[DFT-PBE] Mo, (111) thin film, approx. thickness 8 Å, W instead of the outermost Mo: density of states N(E) averaged over approximately EF ± 0.2 eV = 0.659 states/eV per atom
[revPBE+D3(BJ)] vulcanite (CuTe): density of states N(E) averaged over approximately EF ± 0.2 eV = 0.381 states/eV per atom, average vF = 6.667 10⁵ m/s
[DFT-PBE] cubic Au3Li (space group Pm-3m), (111) surface, 4.6-Å-thick slab (remark: doubtful): density of states N(E) averaged over approximately EF ± 0.2 eV = 0.242 states/eV per atom
[AM05] trigonal TaMoN2 (space group P-3m1): density of states N(E) averaged over approximately EF ± 0.2 eV = 0.382 states/eV per atom, average vF = 6.325 10⁵ m/s
[DFT (LDA)] rhombohedral Ca2N (space group R-3m), (11-20) surface, 5.3-Å-thick slab: density of states N(E) averaged over approximately EF ± 0.2 eV = 0.624 states/eV per atom
[DFT-r2SCAN] trigonal ordered Sn0.5Ge0.25Si0.25 (space group P3m1): density of states N(E) averaged over approximately EF ± 0.2 eV = 0.198 states/eV per atom, average vF = 4.247 10⁵ m/s
[DFT-PBE] cubic Co3Fe (space group Pm-3m): density of states N(E) averaged over approximately EF ± 0.2 eV = 1.058 states/eV per atom, spin polarisation of the electronic states near the Fermi level = -53.91 %, max. atomic spin moment ms = 2.526 μB
[DFT-PBEsol] tetragonal CuO (space group P4_2/mmc), (101) surface, 10.2-Å-thick slab: density of states N(E) averaged over approximately EF ± 0.2 eV = 0.625 states/eV per atom